First-principles data

Within r²SCAN (VASP, free layers: 3, k points: 12, layers: 7), oxygen on a monolayer of Ir on Rh on Ir(111) at -3% strain is found to have an adsorption energy of oxygen at a coverage of 1/4 ML of -1.56 eV.
Within BEEF-vdW (VASP, free layers: 2, k points: 12, layers: 4), oxygen on a monolayer of Tc on Pd(111) at +2% strain is found to have an adsorption energy of oxygen at a coverage of 1/4 ML of -3.95 eV.
an O adlayer on a monolayer Al film on Ru(0001) under an imposed strain of +0.5% was studied in the mean of r²SCAN and BEEF-vdW, where its adsorption energy of oxygen at a coverage of 1/4 ML equals -4.58 eV, its surface-normal vibrational wavenumber of O at 1/4 ML equals 476 cm^-1 and its energy change on swapping the surface and subsurface layers under oxygen equals 1.2 eV/atom.
Within RPA (GPAW, free layers: 2, layers: 5), O* on strained Rh(111) (ε = +1%) is found to have an adsorption energy of oxygen at a coverage of 1/4 ML of -1.82 eV and an E_ads(O) from 1/4 to 1/2 ML of -1.50 eV.